Calculated properties

With HISS, we obtain for the MgPb2SSe2 (010) surface (Imm2, orthorhombic) (t_film = 8.8 Å) a calculated electronic band gap of 1.4 eV.
With HISS, we obtain for the NbZnGa (100) surface (P4/nmm, tetragonal) (t_film = 9.2 Å) a calculated electronic band gap of 0.0 eV.